First-principles data

## isolated Ru adatom on Co(0001) with 25% Pt in the top layer
RPBE results
remark: the added element's arrangement is assumed
adatom–Co bond length (shortest) at the lowest-barrier diffusion transition state: 2.27 Å
height above the topmost atom of the clean surface at the saddle point of the lowest-barrier hop: 1.79 Å
Bader charge at the transition state of the lowest-barrier hop: 0.10 e
adatom spin moment magnitude (Hirshfeld) at the lowest-barrier hopping saddle point: 2.33 Bohr magnetons